Simulation summary

hydroxylated monoclinic HfO2(-111), with 2.3 terminal OH and 2.3 bridging OH per nm², reaction O-H* + MoCl5 → O-MoCl4* + HCl (with that O pulled off the surface), 1.31 nm² cell by optB88-vdW//r²SCAN+rVV10 (remark: r2SCAN+rVV10 missed its lab check on barriers; a lower path may exist; includes a rearrangement of the surface; other bonds change too) → activation barrier from the adsorbed state 1.35 eV